Simulation summary

| compound | space group | system | method | remark | result |
|---|---|---|---|---|---|
| Cu$_{2}$ZnBeTe$_{4}$ | I$\bar{4}$2m, tetragonal | - | r2SCAN+rVV10, for the best-conducting or the mean polarisation | - | E$_{pl}$ of the lowest plasmon mode (best-conducting or average polarization) 2.03 eV |
| Pt$_{2}$GaAl$_{2}$Ge | Pnma, orthorhombic | - | r2SCAN, for the best-conducting or the mean polarisation | above a zero of ε1 at 2.67 eV that is too damped to count | E$_{pl}$ of the lowest plasmon mode (best-conducting or average polarization) 16.88 eV |
| Fe$_{7}$Co | Im$\bar{3}$m, cubic | - | r2SCAN, for the best-conducting or the mean polarisation | above a zero of ε1 at 2.05 eV that is too damped to count | E$_{pl}$ of the lowest plasmon mode (best-conducting or average polarization) 7.08 eV |
| BaSr2Hf6N9 | P-31m | wavelength: 633, thickness: 10 | PBEsol, for the best-conducting or the mean polarisation | - | E$_{pl}$ of the lowest plasmon mode (best-conducting or average polarization) 1.71 eV |
| Li$_{3}$Sc$_{2}$Al$_{15}$ | R$\bar{3}$m, rhombohedral | - | r2SCAN, for the best-conducting or the mean polarisation | - | E$_{pl}$ of the lowest plasmon mode (best-conducting or average polarization) 15.22 eV |
| Mg4B2O3 | P-3m1 | - | r2SCAN, for the best-conducting or the mean polarisation | - | E$_{pl}$ of the lowest plasmon mode (best-conducting or average polarization) 1.12 eV |
| Hg$_{2}$In$_{3}$ | I4/mmm, tetragonal | - | r2SCAN, for the best-conducting or the mean polarisation | - | E$_{pl}$ of the lowest plasmon mode (best-conducting or average polarization) 10.01 eV |
| gamma-molybdenum monocarbide | - | - | r2SCAN, for the best-conducting or the mean polarisation | above a zero of ε1 at 0.84 eV that is too damped to count | E$_{pl}$ of the lowest plasmon mode (best-conducting or average polarization) 14.92 eV |
| Na3W2O7 | P42/mnm | - | r2SCAN+rVV10, for the best-conducting or the mean polarisation | - | E$_{pl}$ of the lowest plasmon mode (best-conducting or average polarization) 1.78 eV |
| Na$_{2}$TlW$_{2}$Mo$_{2}$O$_{12}$ | P4$_{2}$/nnm, tetragonal | wavelength: 555, thickness: 200 | PBEsol, for the best-conducting or the mean polarisation | - | E$_{pl}$ of the lowest plasmon mode (best-conducting or average polarization) 1.89 eV |
| Co$_{3}$GeSi$_{5}$ | P3m1, trigonal | - | r2SCAN, for the best-conducting or the mean polarisation | above a zero of ε1 at 1.83 eV that is too damped to count | E$_{pl}$ of the lowest plasmon mode (best-conducting or average polarization) 20.90 eV |
| Mg$_{6}$Zn$_{3}$Ga | P6$_{3}$mc, hexagonal | - | r2SCAN, for the best-conducting or the mean polarisation | - | E$_{pl}$ of the lowest plasmon mode (best-conducting or average polarization) 11.89 eV |
| HgIn | Pm$\bar{3}$m, cubic | wavelength: 633, thickness: 10 | PBEsol, for the best-conducting or the mean polarisation | - | E$_{pl}$ of the lowest plasmon mode (best-conducting or average polarization) 9.97 eV |
| NiPd4In5 | P4/mmm | - | r2SCAN, for the best-conducting or the mean polarisation | above a zero of ε1 at 3.56 eV that is too damped to count | E$_{pl}$ of the lowest plasmon mode (best-conducting or average polarization) 11.73 eV |
| In$_{3}$Ta$_{2}$O$_{6}$ | P6$_{3}$/mcm, hexagonal | - | r2SCAN+rVV10, for the best-conducting or the mean polarisation | - | E$_{pl}$ of the lowest plasmon mode (best-conducting or average polarization) 3.71 eV |
| ScHf2Ta3C6 | C2/m | - | r2SCAN, for the best-conducting or the mean polarisation | above a zero of ε1 at 1.60 eV that is too damped to count | E$_{pl}$ of the lowest plasmon mode (best-conducting or average polarization) 22.19 eV |
| Nb$_{2}$ON$_{2}$F | I4/mmm, tetragonal | - | r2SCAN, for the best-conducting or the mean polarisation | - | E$_{pl}$ of the lowest plasmon mode (best-conducting or average polarization) 1.85 eV |
| ordered MgCuSn$_{0.5}$Ge$_{0.5}$ | P$\bar{4}$m2, tetragonal | - | r2SCAN, for the best-conducting or the mean polarisation | - | E$_{pl}$ of the lowest plasmon mode (best-conducting or average polarization) 2.13 eV |
| La$_{5}$Sb$_{3}$ | P6$_{3}$/mcm, hexagonal | wavelength: 555, thickness: 10 | r2SCAN, for the best-conducting or the mean polarisation | above a zero of ε1 at 0.94 eV that is too damped to count | E$_{pl}$ of the lowest plasmon mode (best-conducting or average polarization) 12.39 eV |
| Ga$_{4}$GeN$_{5}$ | I$\bar{4}$, tetragonal | - | r2SCAN+rVV10, for the best-conducting or the mean polarisation | - | E$_{pl}$ of the lowest plasmon mode (best-conducting or average polarization) 1.81 eV |
| Ga$_{8}$Ge$_{2}$O$_{15}$ | C2/m, monoclinic | wavelength: 633, thickness: 10 | r2SCAN, for the best-conducting or the mean polarisation | - | E$_{pl}$ of the lowest plasmon mode (best-conducting or average polarization) 2.01 eV; photon energy for an interband contribution of 1 to the imaginary permittivity (light polarized along the best-conducting direction or polarization-averaged) 4.78 eV |
| Ba$_{4}$SrO$_{4}$ | I4/m, tetragonal | - | r2SCAN, for the best-conducting or the mean polarisation | - | E$_{pl}$ of the lowest plasmon mode (best-conducting or average polarization) 1.01 eV |
| Pt$_{3}$S$_{2}$ | R$\bar{3}$m, rhombohedral | - | r2SCAN+rVV10, for the best-conducting or the mean polarisation | above a zero of ε1 at 3.46 eV that is too damped to count | E$_{pl}$ of the lowest plasmon mode (best-conducting or average polarization) 16.46 eV |
| Mg17Ga12 | I-43m | - | r2SCAN, for the best-conducting or the mean polarisation | - | E$_{pl}$ of the lowest plasmon mode (best-conducting or average polarization) 12.87 eV |